GGA-PBEsol gives a Ge-on-C substitution (next to 2 Mo, 1 Ti and 3 Zr) in Zr2TiMoC4 in P-1, No. 2 (substituted fraction x = 1/16) (remark: doubtful: the cell may not be fully relaxed) a density of states within about 0.4 eV of the Fermi level of 0.366 states/eV per atom.

HSE gives an In-on-Sb substitution in Hf6IrSb2 in P31m, No. 157 (substituted fraction x = 1/6) a density of states within about 0.4 eV of the Fermi level of 0.509 states/eV per atom.

HSE predicts that a Mg-on-Sc substitution (13-fold site) in Sc3CoAu2 in P4/mmm, No. 123 (substituted fraction x = 1/12) has a density of states within about 0.4 eV of the Fermi level of 0.485 states/eV per atom, a spin polarisation near the Fermi level of 5.56 %, a net spin moment of the cell of 3.781 μB and a largest spin moment on one atom of 1.774 μB.

GGA-PBEsol gives Ca2Ni3CuSi2 in P3m1, No. 156 a density of states within about 0.4 eV of the Fermi level of 0.510 states/eV per atom.

GGA-PBEsol gives a neutral missing Y atom (6-fold site) in Y4GaN3 in P63/mmc, No. 194 (periodic cell with 48 atoms) (remark: doubtful) a density of states within about 0.4 eV of the Fermi level of 0.324 states/eV per atom.

MS0 predicts that a neutral Pd vacancy in Sc3RuPd2 in P4/mmm (24-atom cell) has a density of states within about 0.4 eV of the Fermi level of 0.510 states/eV per atom.

BLYP gives a Cd-on-Ga substitution in Mg2PtGaO6 in R3, No. 146 (substituted fraction x = 1/4) a density of states within about 0.4 eV of the Fermi level of 0.471 states/eV per atom.

v2-sregTM gives a Sb-on-Sn substitution in AgSn2Bi in P21/m, No. 11 (substituted fraction x = 1/12) a density of states within about 0.4 eV of the Fermi level of 0.454 states/eV per atom.

GGA-PBEsol predicts that Cd substituting for Nb in NbS in P-3m1 (1 in 18) has a density of states within about 0.4 eV of the Fermi level of 0.571 states/eV per atom.

r²SCAN predicts that a neutral missing Si atom (site 2 of 4) in Si2CGe in Pmc21, No. 26 (periodic cell with 32 atoms) has a density of states within about 0.4 eV of the Fermi level of 0.147 states/eV per atom.

r2SCAN+SOC predicts that a Ti-on-Pt substitution (next to 2 Cu and 10 Pt) in Pt7Cu in Fm-3m, No. 225 (substituted fraction x = 1/28) has a density of states within about 0.4 eV of the Fermi level of 0.934 states/eV per atom.

r²SCAN predicts that MgNi4Al8 in C2/m, No. 12 has a density of states within about 0.4 eV of the Fermi level of 0.309 states/eV per atom.

GGA-PBEsol predicts that a neutral missing Ba atom in BaYIn2 in P4/mmm, No. 123 (periodic cell with 32 atoms) has a density of states within about 0.4 eV of the Fermi level of 0.667 states/eV per atom.

MS-PBEl predicts that SrRu2SiP in I4mm, No. 107 has a density of states within about 0.4 eV of the Fermi level of 0.430 states/eV per atom.

GGA-PBEsol gives a Nb-on-Sc substitution in cubic Laves phase ScNi2 (substituted fraction x = 1/8) a density of states within about 0.4 eV of the Fermi level of 0.865 states/eV per atom.

r²SCAN gives a neutral missing Cu atom (site 2 of 2) in AuCu6Ga in P-6m2, No. 187 (periodic cell with 24 atoms) a density of states within about 0.4 eV of the Fermi level of 0.273 states/eV per atom.

GGA-PBEsol predicts that a Ti-on-Nb substitution (site 3 of 5) in TaNb12Sb3 in Pmmm, No. 47 (8.33% Ti doping) has a density of states within about 0.4 eV of the Fermi level of 0.839 states/eV per atom.

HISS predicts that a neutral missing Sr atom in SrInB2O6 in R-3, No. 148 (periodic cell with 40 atoms) (remark: doubtful: the average over energy may be far from the value at the Fermi level itself, and can even change the other way) has a density of states within about 0.4 eV of the Fermi level of 0.392 states/eV per atom.

HSE predicts that a Nb-on-Sc substitution in ScTe in P63/mmc, No. 194 (substituted fraction x = 1/16) has a density of states within about 0.4 eV of the Fermi level of 0.468 states/eV per atom.

MGGAC gives MgHf3Pd4 in P4/mmm, No. 123 a density of states within about 0.4 eV of the Fermi level of 0.803 states/eV per atom.

HSE gives TaNb4VC3 in P3m1, No. 156 a density of states within about 0.4 eV of the Fermi level of 0.282 states/eV per atom.

HSEsol predicts that an In-on-Rh substitution in Ti2Rh in I4/mmm, No. 139 (11.1% In doping) has a density of states within about 0.4 eV of the Fermi level of 0.393 states/eV per atom.

HSEsol gives Nb5W in C2/m, No. 12 a density of states within about 0.4 eV of the Fermi level of 0.997 states/eV per atom.

r2SCAN+rVV10+SOC predicts that Ta substituting for Cu in Ba2CuO3 in Immm (1 in 5) has a density of states within about 0.4 eV of the Fermi level of 0.144 states/eV per atom.